Compound & Space group & System & Theory & Remark & Result & observed \\
\hline
ZnAl2O4 spinel & Fd-3m & - & DFT (PBE) & - & νH 0.276; isotropic aggregate VP 8.490 km/s; polycrystalline shear wave velocity 4.723 km/s; θD^el 732.7 K & - \\
GaAs & - & - & DFT (PBEsol) & - & νH 0.241; Vickers hardness HV from an empirical formula 6.478 GPa; isotropic aggregate VP 4.873 km/s; polycrystalline shear wave velocity 2.847 km/s; θD^el 332.1 K & Poisson's ratio = 0.29 (sphalerite), Knoop hardness = 750 kgf/mm², or 7.35 GPa (50 g load), longitudinal speed of sound = 5.24 km/s, transverse speed of sound = 3.35 km/s (300 K), Debye temperature = 348 K (zinc blende, from elastic constants) \\
FeRhAl2 & Fm-3m & on the lattice of LiRhAl2 & DFT (PBEsol) & - & νH 0.231; isotropic aggregate VP 6.295 km/s; polycrystalline shear wave velocity 3.725 km/s; θD^el 517.6 K & - \\
Cu2S & Pn-3m & - & revPBE & - & νH 0.488; isotropic aggregate VP 3.734 km/s; polycrystalline shear wave velocity 0.562 km/s; θD^el 69.14 K & Cu2S (phase not stated): Debye temperature = 145 K \\
Cs2HfI6 & Fm-3m & - & r2SCAN meta-GGA & - & νH 0.263; isotropic aggregate VP 1.905 km/s; polycrystalline shear wave velocity 1.080 km/s; θD^el 100.0 K & - \\
B2 CoAl & - & - & DFT (PBEsol) & doubtful & νH 0.246; isotropic aggregate VP 7.457 km/s & - \\
B2 LiAg & - & - & DFT (PBE) & - & νH 0.356 & - \\
CsPbI3 & Pm-3m & on the lattice of CsPbBr3 & r2SCAN meta-GGA & - & νH 0.348 & - \\
LiBaCl3 & Pm-3m & - & DFT (PBEsol) & - & νH 0.249; isotropic aggregate VP 4.314 km/s; polycrystalline shear wave velocity 2.494 km/s; θD^el 294.2 K & - \\
B1 LiH & - & - & r2SCAN meta-GGA & - & νH 0.069; isotropic aggregate VP 11.09 km/s; polycrystalline shear wave velocity 7.545 km/s; θD^el 1228 K & Poisson's ratio = 0.08 (polycrystal, 298 K, 7Li isotope, ultrasound), longitudinal speed of sound = 10.67 km/s (polycrystal, 298 K, 6Li isotope, ultrasound), transverse speed of sound = 6.83 km/s (polycrystal, 298 K, 7Li isotope, Voigt average of single-crystal constants, ultrasound), Debye temperature = 1190 K (calorimetric, 7LiH, low-temperature value) \\
Ag & - & - & DFT (PBE) & - & νH 0.361; isotropic aggregate VP 3.577 km/s; polycrystalline shear wave velocity 1.666 km/s; θD^el 214.0 K & Poisson's ratio = 0.37 (fcc, 298 K), longitudinal speed of sound = 3650 m/s (298 K), transverse speed of sound = 1610 m/s, or 1.61 km/s (298 K), Debye temperature = 215 K (representative value) \\
TaMo3C4 & Pm-3m & on the lattice of TaTi3C4 & r2SCAN meta-GGA & - & νH 0.278; isotropic aggregate VP 7.764 km/s; polycrystalline shear wave velocity 4.305 km/s; θD^el 653.4 K & - \\
Ba2OsAlSe6 & Fm-3m & - & DFT (PBEsol) & - & νH 0.350; isotropic aggregate VP 3.860 km/s; polycrystalline shear wave velocity 1.854 km/s; θD^el 213.7 K & - \\
zinc-blende ZnS & - & - & DFT (PBEsol) & - & νH 0.307; isotropic aggregate VP 5.442 km/s; polycrystalline shear wave velocity 2.869 km/s; θD^el 356.3 K & Poisson's ratio = 0.29 (sphalerite, CVD material), longitudinal speed of sound = 5.38 km/s (sphalerite, isotropic polycrystal average), transverse speed of sound = 2.56 km/s (sphalerite), Debye temperature = 315 K (cubic, 300 K) \\
Nb3Si & Pm-3n & on the lattice of Mo3Si & r2SCAN meta-GGA & - & νH 0.305; isotropic aggregate VP 7.533 km/s; polycrystalline shear wave velocity 3.994 km/s; θD^el 544.0 K & unstrained Nb3Si (A15, Pm-3n): Debye temperature = 310 K \\
VFeSb & F-43m & - & DFT (PBEsol) & - & νH 0.334; isotropic aggregate VP 5.756 km/s; polycrystalline shear wave velocity 2.874 km/s; θD^el 383.8 K & - \\